Computed values

* Ga<sub>2</sub>AsP (001) [zincblende (100)]/MgTe (11-20) interface: r2SCAN+rVV10 work of separation 0.888 J/m^2, minimum interfacial distance 2.55 angstrom, potential step due to the interface dipole -0.370 eV
* Nb (110) bonded to wurtzite-type BeO (10−10): r2SCAN+rVV10 (remark: this method failed a lab check: a work of adhesion's change between two substrates) work of separation 1.04 J/m^2, work of adhesion (capped at twice the metal surface energy) 1.04 J/m^2, contact angle (CA) 126 deg
* 1L-HfSe<sub>2</sub>/1L-MgPSe<sub>3</sub>: r2SCAN+rVV10 with HSE06 band edges (remark: this method failed a lab check: barrier for holes) ΔE<sub>v</sub> (bottom layer relative to the top layer) -0.734 eV
* CuInO<sub>2</sub> (01-12)/MgBe<sub>2</sub>N<sub>2</sub> (0001) interface, fit 2: r2SCAN+rVV10 work of separation 0.838 J/m^2, minimum interfacial distance 1.69 angstrom, potential step due to the interface dipole 0.318 eV
* Sn(100) on SiO2(110) (rutile structure): r2SCAN+rVV10 separation between the metal and substrate slabs 2.27 angstrom
* CuInS<sub>2</sub> (110)/AlAs (110) heterointerface: r2SCAN+rVV10 with HSE06 band edges ΔE<sub>v</sub> (film relative to the substrate) -0.0969 eV, ΔE<sub>c</sub> (film relative to the substrate) -0.888 eV
* single-layer Bi<sub>2</sub>Se<sub>3</sub>/PdTe<sub>2</sub>: r2SCAN+rVV10 work of adhesion W<sub>adh</sub> for rigid separation 0.324 J/m^2, sheet-to-surface distance 3.05 angstrom, contact work function 4.79 eV, sheet-induced vacuum level shift 0.0662 eV
* P63/mmc MoTe2(0001) on Fm-3m Rb2SnCl6(111): r2SCAN+rVV10 work of separation 0.269 J/m^2, minimum interfacial distance 3.90 angstrom, potential step due to the interface dipole 0.123 eV